Calculated properties

Task: estimate the r²SCAN+rVV10 result for a self-trapped electron in Bi2WO4(TeO3)2 (C2/c).
Answer: E<sub>ST</sub> 0.42 eV, E<sub>c</sub> − E<sub>t</sub> 1.27 eV and lattice deformation energy 0.85 eV